Computed values

## SrCa4O5 (space group R-3m, rhombohedral)
r²SCAN results
net moment: 0.00 μB/atom

## YAuTe2 (space group P3m1, trigonal)
r²SCAN results
net moment: 0.00 μB/atom

## AlSbO4 (space group I41md, tetragonal)
r2SCAN+rVV10 results
net moment: 0.00 μB/atom

## Th2Os2Pb (space group Cmmm, orthorhombic)
r²SCAN results
net moment: 0.00 μB/atom